Computed values

1. Al3PAs2 in I-4m2: DFT (PBE) (remark: doubtful) effective mass of electrons 0.32 m_e